| compound | symmetry | system | theory | lattice constant a [Å] | lattice constant c [Å] | density [g/cm³] | mean distance to the nearest neighbour [Å] | shortest distance from Se to its first shell of neighbours [Å] | longest distance from Se to its first shell of neighbours [Å] |
|---|---|---|---|---|---|---|---|---|---|
| SnZnSSe | P3m1 | biaxial ε$_{∥}$ = +1%, (0001) plane | r2SCAN+rVV10 | 3.896 | 15.77 | 4.729 | 2.493 | 2.707 | 2.709 |